Calculated properties

## YMnAlS4 in Imma, Sn_Al defect, on 1 of 4 sublattice sites
EV93 results
remark: not the ground state; doubtful: the moment doesn't fit the electron count, so bands are partly filled on this k-mesh
M_tot per cell: 19.3 Bohr magnetons
largest local spin magnetic moment μ_spin: 4.347 Bohr magnetons

## HfCrAs in P31m, Mo_Cr defect, on 1 of 9 sublattice sites
r²SCAN results
average DOS within approximately ±0.4 eV of the Fermi level: 0.709 states/eV per atom